First-principles data

Cu1 Nb4 Si1 [P4/mcc, tetragonal] was studied in DFT (LDA), where its DOS within ~0.4 eV of EF equals 0.889 states/eV per atom. Ag2 Ge1 Mg1 O4 [I4̄, tetragonal] was studied in DFT-PBEsol, where its lowest Γ-point phonon frequency excluding acoustic modes (imaginary reported as negative) equals 26.99 1/cm. Within r²SCAN+rVV10, In2 O1 Ti6 (111) [Fm3̄m, cubic] (d_slab = 19.1 Å) is found to have a γ_surf of 2.29 J m⁻². Within PET-OMat-S (machine-learned potential), a neutral Ag-site vacancy (VAg) in Ag1 Au1 Hf1 [P4/nmm, tetragonal] (relative to the pure elements, supercell of 24 atoms) is found to have a formation enthalpy of 0.74 eV. As1 Ga1 In2 P2 [I4̄m2, tetragonal] was studied in r²SCAN+D3(BJ), where its calculated maximum gap around the Fermi energy equals 0.929 eV and its calculated energy gap between occupied and unoccupied states equals 0.929 eV. Within DFT-HSE06, a thin (101̄0)-oriented layer of Al1 La3 Pd6 Zn2 (thickness: approx. 10 Å, indexing: ordered cell, substitution: Sc for outermost La) (remark: doubtful: the cells may differ in a second way, such as a distortion that only some of them made, so their differences needn't come from the stated change) is found to have a DOS within ~0.2 eV of EF of 0.362 states/eV per atom. Within DFT-r2SCAN, Ga replacing Fe (GaFe) in a sheet of Fe2 Ni1 Te2 (substitution level 1/8) (remark: doubtful) is found to have a work function Φ of 4.21 eV. Within PET-MAD-S 1.6 (machine-learned potential), Ba3 H4 S2 Sr1 [Cm, monoclinic] is found to have a B0 of 39 GPa. Within DFT-r2SCAN, Ta3NbMn2Ru6 [I4mm] is found to have a total magnetic moment per atom of 0.77 Bohr magnetons per atom. Within DFT-r2SCAN, a 2D sheet of S10 Sn2 Ti2 Zr1 is found to have an a-axis length of 3.583 Å, a unit cell dimension b of 31.33 Å and a distance between the outermost atomic planes of 3.049 Å. Se replacing S (SeS) (3-fold site) in Mo3 S4 [R3̄, rhombohedral] (substitution level 1/16) was studied in DFT-HSE06 (remark: doubtful: it includes the strain energy of another functional's geometry), where its ΔE_sub equals 0.21 eV. Se replacing S (SeS) (3-fold site) in Ge4 S2 Sn1 Te3 [Cm, monoclinic] (substitution level 1/6) was studied in DFT-HSE06 (remark: doubtful: the cells may differ in a second way, such as a distortion that only some of them made, so their differences needn't come from the stated change), where its calculated maximum gap around the Fermi energy equals 0.856 eV and its calculated energy gap between occupied and unoccupied states equals 0.856 eV. Within vdW-DF-cx, Co1 Ge2 Sr1 (112̄0) [R3̄m, rhombohedral] (d_slab = 4.0 Å) is found to have a maximum spin magnetic moment on a single atom of 0.001 μB. Within DFT-PBEsol, neutral antisite Ag on the La sublattice (AgLa) in Ag1 Bi1 La2 [P4/mmm, tetragonal] (relative to the pure elements, supercell of 32 atoms) is found to have a formation enthalpy of 1.42 eV. Within DFT-r2SCAN, Nb1 Ru5 Si4 (101) [P4/mmm, tetragonal] (d_slab = 8.6 Å) is found to have a work function Φ of 4.23 eV. Within vdW-DF-C09, Au1 Cd1 K1 S2 (010) [P2/c, monoclinic] (d_slab = 21.4 Å) is found to have a calculated lowest direct bandgap of 2.189 eV.